r2SCAN+rVV10 gives C7H6BFO2 (No. 2) a C45 of -1.1 GPa, a C46 of -0.7 GPa and a C56 of -0.8 GPa.
r2SCAN gives Hf4CN3 (No. 221) a C11 of 590 GPa, a C12 of 117 GPa and a C44 of 161 GPa.
r2SCAN predicts that Sc5SiSe5 (No. 12) has a C11 of 139 GPa, a C12 of 28.3 GPa, a C13 of 40.4 GPa, a C22 of 181 GPa, a C23 of 28.4 GPa and a C33 of 145 GPa.
r2SCAN predicts that InRh3Mg2 (No. 123) has a C11 of 217 GPa, a C12 of 104 GPa, a C13 of 102 GPa, a C33 of 222 GPa, a C44 of 84.8 GPa and a C66 of 90.8 GPa.
r2SCAN+rVV10 predicts that BaSiP2 (C2/c) has a C11 of 90.9 GPa, a C12 of 40.5 GPa, a C13 of 42.1 GPa, a C22 of 90.7 GPa, a C23 of 42.0 GPa and a C33 of 116 GPa.
r2SCAN+rVV10 predicts that La6Ge2SbSe3 (No. 12) has a C44 of 64.4 GPa, a C55 of 30.6 GPa, a C66 of 28.2 GPa, a C15 of 17.9 GPa, a C25 of -8.1 GPa and a C35 of -5.4 GPa.
r2SCAN predicts that Ge7Si9 (Pm) has a C11 of 150 GPa, a C12 of 53.8 GPa, a C13 of 53.6 GPa, a C22 of 180 GPa, a C23 of 25.5 GPa and a C33 of 179 GPa.
r2SCAN gives MoRu5Ga4 (P4/mmm) a C11 of 313 GPa, a C12 of 187 GPa, a C13 of 201 GPa, a C33 of 337 GPa, a C44 of 124 GPa and a C66 of 134 GPa.